First-principles data

formula	space group	theory	remark	result
Ge$_3$Te$_2$Se	C2/m	r2SCAN + SOC	The undoped crystal's own electrons and holes change the coefficient by 10 μV/K or more up to 10¹⁸ per cm³ at 300 K, up to 10¹⁹ at 600 K and up to 10²⁰ at 900 K, and the second set's often at heavier doping and lower temperature too. Those values hang on the gap, and on giving electrons and holes the same relaxation time. r2SCAN usually makes a gap too narrow. HSE06 gives these bands a gap of 0.31 eV	intrinsic carrier concentration at 300 K 2.8e+17 per cm³; intrinsic carrier concentration at 600 K 4.1e+18 per cm³; intrinsic carrier concentration at 900 K 2.1e+19 per cm³
Cu$_2$HgSiSe$_3$S	Cm	HSE06 + SOC	-	intrinsic carrier concentration at 600 K 6.4e+14 per cm³; intrinsic carrier concentration at 900 K 4.6e+16 per cm³
AgAlSnTe4	I-4	r2SCAN + SOC	The undoped crystal's own electrons and holes change the coefficient by 10 μV/K or more up to 10¹⁹ per cm³ at 900 K, and the second set's often at heavier doping and lower temperature too. Those values hang on the gap, and on giving electrons and holes the same relaxation time. r2SCAN usually makes a gap too narrow. HSE06 gives these bands a gap of 0.96 eV	intrinsic carrier concentration at 300 K 6.7e+13 per cm³; intrinsic carrier concentration at 600 K 7.4e+16 per cm³; intrinsic carrier concentration at 900 K 1.2e+18 per cm³
strontium triarsenide	C2/m	r2SCAN + SOC	The undoped crystal's own electrons and holes change the coefficient by 10 μV/K or more up to 10²⁰ per cm³ at 300 K, up to 10²⁰ at 600 K and up to 10²⁰ at 900 K, and the second set's often at heavier doping and lower temperature too. Those values, of which some even have their sign reversed, hang on the overlap, and on giving electrons and holes the same relaxation time. r2SCAN can close a real gap	intrinsic carrier concentration at 300 K 8.4e+19 per cm³; intrinsic carrier concentration at 600 K 1.1e+20 per cm³; intrinsic carrier concentration at 900 K 1.6e+20 per cm³
black phosphorus	-	HSE06 + SOC	-	intrinsic carrier concentration at 300 K 1.6e+15 per cm³; intrinsic carrier concentration at 600 K 2.8e+17 per cm³; intrinsic carrier concentration at 900 K 2.4e+18 per cm³
As$_2$Te$_2$S	R$\bar{3}$m	HSE06 + SOC	-	intrinsic carrier concentration at 600 K 1.4e+16 per cm³; intrinsic carrier concentration at 900 K 4.9e+17 per cm³
Ag$_2$SiTe$_3$	Cmc2$_1$	r2SCAN + SOC	The undoped crystal's own electrons and holes change the coefficient by 10 μV/K or more up to 10¹⁹ per cm³ at 900 K, and the second set's often at heavier doping and lower temperature too. Those values hang on the gap, and on giving electrons and holes the same relaxation time. r2SCAN usually makes a gap too narrow. HSE06 gives these bands a gap of 1.12 eV	intrinsic carrier concentration at 600 K 3.4e+16 per cm³; intrinsic carrier concentration at 900 K 1.2e+18 per cm³
W$_3$MoSe$_8$	P$\bar{6}$m2	HSE06 + SOC	-	intrinsic carrier concentration at 600 K 3.3e+14 per cm³; intrinsic carrier concentration at 900 K 4.8e+16 per cm³